K2PbSe2O8 in R-3m, No. 166 by DFT-r2SCAN -> enthalpy of formation -1.3 eV atom⁻¹